Simulation summary

When substitutional In on the Ge site (site 1 of 4) in Ge3C2 (I-4m2) (3.33% In doping) is calculated with HSE, the density of states within about 0.4 eV of the Fermi level is 0.073 states/eV per atom.
We ran DFT-LDA on substitutional P on the O site (site 3 of 4) in CaZrTi2O7 (C2) (substituted fraction x = 1/21) (remark: doubtful: it includes the strain energy of another functional's geometry) and found that its substitution energy is 6.5 eV.
We ran rMS-RPBEl on Ca2Pt2In3Ga (Cm) and found that its density of states within about 0.4 eV of the Fermi level is 0.394 states/eV per atom.
When the (110) face of RhPt5 (P4/mmm) (7.8 Å thick) is calculated with r²SCAN (remark: doubtful), the density of states within about 0.2 eV of the Fermi level is 1.657 states/eV per atom.